Simulation summary

1. Al2GaAs3 (Cc): DFT (PBEsol) computed band gap 1.34 eV
2. zinc silicon nitride (ZnSiN2) (P3m1): HSEsol computed band gap 2.06 eV
3. Al2InN3 (P-3m1), (10-10) surface, 7.9 Å film: PBE+D3(BJ) computed band gap 0.00 eV
4. HfPtSe2Te2 (Pm): DFT-LDA computed band gap 0.00 eV